With r2SCAN, we obtain for the V_C–He complex in Al1 C1 Ti2 in No. 194 (He next to 3 Ti) a shortest helium-titanium distance of 1.92 Å and a distance from He to the nearest ideal C lattice site (vacant) of 1.68 Å.